Computed values

r2SCAN meta-GGA gives cubic ordered AlP0.25As0.75 [P-43m] a lowest optical phonon at the zone centre (negative if imaginary) of 108.8 cm⁻¹.